DFT results

Crystal & Case & Method & Remark & Mean bond length in cation layer 1 (counted from the polarization's positive face) [Å] & Mean bond length in cation layer 2 (counted from the polarization's positive face) [Å] & Mean bond length in cation layer 3 (counted from the polarization's positive face) [Å] & Mean bond length in cation layer 4 (counted from the polarization's positive face) [Å] & Mean bond length in cation layer 5 (counted from the polarization's positive face) [Å] \\
\hline
a free-standing (111) film of 5 cation layers cut from polar orthorhombic (Pca21) Hf0.5Zr0.5O2 & polar axis c, Hf and Zr in alternate planes, with 1 × (O replaced by N on the positive face and H⁺ added on the negative face) per 45 Å² cell & r2SCAN+rVV10 & not checked against measurements & 2.128 & 2.140 & 2.140 & 2.139 & 2.119 \\